| formula | space group | functional | result |
|---|---|---|---|
| Ca4Ga3Al3O13 | P-43n | r2SCAN, of the electrons alone, at long wavelengths | refractive index 1.652; birefringence 0.000 |
| monoclinic NbTe2 | C2/m | r2SCAN+rVV10 | share of sunlight that a flat surface absorbs 55 %; plasmonic quality −ε1/ε2 at 633 nm 0.00; reflectance at 633 nm 42 % |